Calculated properties

We ran Boltzmann equation in PET-MAD, on a structure that the potential relaxed and DFT didn't on GeIrS (P21/c) (temperature: 300, grain: 20) and found that its mean lattice thermal conductivity in grains of 20 nm at 300 K by the Boltzmann equation in a learned potential is 4.25 W/(m K).